First-principles data

Formula; Symmetry; Method; Refractive index at 589 nm (across c); Refractive index at 589 nm (along c)
Zn2GaSbO6; No. 146; r2SCAN shifted to the HSE06 gap; 2.01; 1.98